Calculated properties

LaFe2CoC [P4/mmm]; r2SCAN+SOC; net magnetic moment 1.20 μB per atom